Calculated properties

Within optB88-vdW//r²SCAN+rVV10, the reaction N-H* + Mo(NMe2)4 → N-Mo(NMe2)3* + HNMe2 (Mo(NMe2)4 = tetrakis(dimethylamido)molybdenum) at a full inhibitor layer of acetic acid (bound by AcOH + NH2* → C2H3O2* + NH3; 4.3 per nm²), less one molecule per cell, on amorphous Si3N4 with 4.3 NH2 and 4.3 NH per nm² (1.16 nm² cell) (remark: not checked against measurements; its edge-sharing tetrahedra may be unusually reactive; its electronic state is in doubt; one patch of a glass that a learned potential made; the slab has a lower form) is found to have an adsorbed-product state energy with respect to the isolated reactants of -0.35 eV.
Within RPBE//rev-vdW-DF2, the AlO adsorbate on Mo(111) (remark: the same calculation in rev-vdW-DF2 missed its lab check) is found to have a formation energy relative to Al(s), H₂O(g) and H₂(g) of -2.22 eV.
Within transition-state theory on r²SCAN on r²SCAN+rVV10 geometries, one triplet O2 molecule in Si₄₆N₃₂C₂₆H₂₈ model of a-SiCN:H at 21 at% H (remark: not checked against measurements; the glass is a bond-switching model; the search can miss sites where the gas takes an electron or reacts; for the intact gas, which may also react with the glass; may be too low, as a cell with no path isn't counted; uncertain by an order of magnitude or more; a real film may be far more permeable; in some cells another electronic state may be lower) is found to have a decadic logarithm of the gas permeability coefficient in mol/(m s Pa), low-concentration limit, 25 °C, median of 3 model cells of -39.9, a decadic logarithm of the gas permeability coefficient in mol/(m s Pa), low-concentration limit, 200 °C, median of 3 model cells of -30.9 and a decadic logarithm of the gas permeability coefficient in mol/(m s Pa), low-concentration limit, 400 °C, median of 3 model cells of -26.2.
A Na interstitial in Si (charge +1, no free-carrier scattering, 1e20 defects/cm³) was studied in HSE06 (partly with r²SCAN force constants) + T-matrix and Boltzmann transport (remark: the same calculation in r2SCAN missed its lab check on dopants that give free carriers), where its mean phonon scattering rate at 1 THz due solely to defect-induced IFC changes equals 0.017 ns⁻¹, its mean phonon scattering rate at 1.5 THz due solely to defect-induced IFC changes equals 0.095 ns⁻¹, its mean phonon scattering rate at 2 THz due solely to defect-induced IFC changes equals 0.34 ns⁻¹, its mean phonon scattering rate at 3 THz due solely to defect-induced IFC changes equals 3.0 ns⁻¹, its mean phonon scattering rate at 4 THz due solely to defect-induced IFC changes equals 38 ns⁻¹ and its mean phonon scattering rate at 6 THz due solely to defect-induced IFC changes equals 120 ns⁻¹.
Within transition-state theory on HSE06-D3(BJ)//r²SCAN+rVV10, the reaction MeSH → SMe* + H* (by S-H scission, opening one of the surface's Si-O bonds; MeSH = methanethiol) on methylated amorphous SiO2 (a model of SiOCH), with 2.8 Si-CH3 and 1.4 OH per nm² (1.45 nm² cell, gas at 10 Pa) (remark: r2SCAN+rVV10 missed its lab check on sticking probabilities; one patch of a glass that a learned potential made; the product can fall back, so it assumes a further step that takes 1 s; the slab may have a lower form) is found to have a log10 of net reaction events per site per second at 150 °C, disregarding competing reactions of -10.3, a log10 of net reaction events per site per second at 250 °C, disregarding competing reactions of -10.7, a log10 of net reaction events per site per second at 350 °C, disregarding competing reactions of -11.1 and a log10 of net reaction events per site per second at 450 °C, disregarding competing reactions of -11.3.
the gas-phase reaction P(OtBu)3 + H2O → P(OH)(OtBu)2 + tBuOH was studied in ωB97M(2)//PBE0-D3(BJ) (remark: not checked against measurements), where its reaction enthalpy at 298 K equals 0.6 kJ/mol.
the gas-phase bond fission of PH₂I yielding PH₂ + I was studied in PBE0-D3(BJ)//ωB97X-D3(BJ) (remark: not checked against measurements), where its BDE at 0 K equals 2.17 eV.
Within HSE06 on r²SCAN geometries, the nearest metal to an H on metal at an O vacancy holding one H (charge +1) in amorphous In-Ga oxide (In:Ga = 3:1) (remark: such values missed their lab check, which had only other elements; a learned potential made the glass; some sites include a lasting rearrangement of the glass) is found to have an unsigned ¹¹⁵In QCC (C_Q), avg. of 5 In sites of 276 MHz, a minimum magnitude of the ¹¹⁵In quadrupolar coupling constant C_Q over 5 In sites of 127 MHz, a largest absolute ¹¹⁵In quadrupole coupling constant C_Q among 5 sites where the atom is In of 536 MHz and a ¹¹⁵In C_Q magnitude std. dev. (1σ, 5 In sites) of 154 MHz.